1. SrNbO$_2$ in Immm: r²SCAN formation energy per atom -2.50 eV atom⁻¹
2. Sc$_2$Ta$_2$N in P-1: r²SCAN (remark: the magnetic order is undecided) net magnetic moment μ 0.02 μ_B/atom